Calculated properties

Crystal	Space group	Case	Method	Remark	Result
ScSb	P63/mmc	neutral Sb vacancy (site 1 of 2), 32-atom cell, Sb-rich	r2SCAN+SOC	doubtful: it includes the strain energy of another functional's geometry	formation energy E_f 3.53 eV
tetragonal double perovskite WZnSr₂O₆	-	Sc at the Sr position (Sc_Sr), 1 out of 6	r2SCAN meta-GGA	-	theoretical E_gap (HOMO-LUMO) 0.000 eV